First-principles data

CaRh₂Sb₂ in C2/m
functional: r2SCAN meta-GGA
bare plasma frequency ω_pl: 3.93 eV
rms electron group velocity at E_F: 6.15 ×10⁵ m/s
ρ·λ: 20.5 ×10⁻¹⁶ Ω m²
smallest intraband plasma frequency: 3.27 eV
maximum Drude plasma frequency: 4.37 eV
product of bulk resistivity and mean free path (ρ_0λ) along the optimal axis: 17.9 ×10⁻¹⁶ Ω m²

Rb₂SeO₄ in Pnma
functional: r2SCAN meta-GGA
⟨q_Bader⟩(Rb): 0.89 e
⟨q_Bader⟩(Se): 2.92 e
⟨q_Bader⟩(O): -1.18 e

Ca₂LaMn₂O₇ in I4/mmm
functional: r²SCAN+U
⟨q_Bader⟩(Ca): 1.60 e
⟨q_Bader⟩(La): 2.16 e
⟨q_Bader⟩(Mn): 1.90 e
⟨q_Bader⟩(O): -1.31 e

BaYF₅ in P4/mmm
functional: HSE06 hybrid DFT
calculated bandgap: 8.76 eV

LaIrSiH in P4/nmm
functional: r2SCAN meta-GGA
La 5d PDOS per atom integrated over occupied states: 2.0
barycentre of the filled part of the La 5d band referenced to the Fermi energy: -3.04 eV
La 4f PDOS per atom integrated over occupied states: 0.2
barycentre of the filled part of the La 4f band referenced to the Fermi energy: -2.27 eV
Ir 5d PDOS per atom integrated over occupied states: 8.0
barycentre of the filled part of the Ir 5d band referenced to the Fermi energy: -3.59 eV

Mg4Hf in I4/mmm
functional: r2SCAN meta-GGA
N(E_F): 0.47 per eV per atom

C₁₃H₆Br₂ClN₂O₃Re in P1̄
functional: r²SCAN+rVV10
zz component of the Re electric-field-gradient tensor in its principal axis system: 12.1 ×10²¹ V/m²
Re quadrupolar asymmetry parameter η_Q: 0.53
abs(C_Q) for Re: 569 MHz
highest pure quadrupole resonance frequency of rhenium: 163 MHz
zz component of the Cl electric-field-gradient tensor in its principal axis system: 13.1 ×10²¹ V/m²
Cl quadrupolar asymmetry parameter η_Q: 0.09

Au₂PdSn in I4̄m2
functional: r2SCAN meta-GGA
color coordinate L*: 81
CIELAB a*: 0.00
b* value: 7
chroma in the CIE L*a*b* colour space: 7

SrPtF₅ in C2/c
functional: r2SCAN meta-GGA
ε_2 at 0.5 eV excluding the intraband (Drude) term: 0.00
ε_2 at 0.75 eV excluding the intraband (Drude) term: 0.00
ε_2 at 1 eV excluding the intraband (Drude) term: 0.00
ε_2 at 1.25 eV excluding the intraband (Drude) term: 0.02
ε_2 at 1.5 eV excluding the intraband (Drude) term: 0.09
ε_2 at 2 eV excluding the intraband (Drude) term: 0.06

Tl₃Pr₂TbS₆ in C2/m
functional: r²SCAN+rVV10
a-axis electron effective mass: 0.65 m_e
b-axis electron effective mass: 0.76 m_e
effective electron mass along c*: 5.8 m_e

ScNiZn₄ in Pmma
functional: r2SCAN meta-GGA
Sc 3d PDOS per atom integrated over occupied states: 2.2
barycentre of the filled part of the Sc 3d band referenced to the Fermi energy: -1.77 eV
Ni 3d PDOS per atom integrated over occupied states: 9.0
barycentre of the filled part of the Ni 3d band referenced to the Fermi energy: -2.07 eV
Zn 3d PDOS per atom integrated over occupied states: 10
barycentre of the filled part of the Zn 3d band referenced to the Fermi energy: -7.43 eV

C4H5N3O4S in P21/c
functional: r²SCAN+rVV10
E_above_hull: 189 meV atom⁻¹
crystal binding energy relative to isolated atoms: 4.71 eV atom⁻¹
ρ: 1.90 g/cm³

SrAg₂V₄O₁₂ in P4/nbm
functional: r2SCAN meta-GGA
electron DOS effective mass: 13 m_e
effective density of states in the conduction band at 300 K: 1.2e+21 cm^-3
splitting between the lowest and second-lowest conduction bands: 0.00 eV
hole effective mass m_h*: 9.0 m_e
effective hole mass for density of states calculations: 7.0 m_e
effective density of states in the valence band at 300 K: 4.6e+20 cm^-3

Sr₂Zn₃Al₄Si in P4̄m2
functional: r2SCAN meta-GGA
d_NN(Zn–Al): 2.57 angstrom
d_NN(Al–Si): 2.59 angstrom
d_NN(Sr–Al): 3.30 angstrom

TiNi5Al4 in P4/mmm
functional: r2SCAN meta-GGA
rigidity modulus: 63.7 GPa
Young's modulus: 170 GPa
Poisson ratio (ν): 0.34
ρ: 6.19 g/cm³
modulus of hydrostatic compression: 175 GPa
universal anisotropy index A^U: 3.6

PdCuAu in Cmcm
functional: r2SCAN meta-GGA
zz component of the Pd electric-field-gradient tensor in its principal axis system: -2.29 ×10²¹ V/m²
Pd quadrupolar asymmetry parameter η_Q: 0.15
abs(C_Q) for Pd: 36.6 MHz
highest pure quadrupole resonance frequency of palladium: 10.9 MHz
zz component of the Cu electric-field-gradient tensor in its principal axis system: 1.42 ×10²¹ V/m²
Cu quadrupolar asymmetry parameter η_Q: 0.65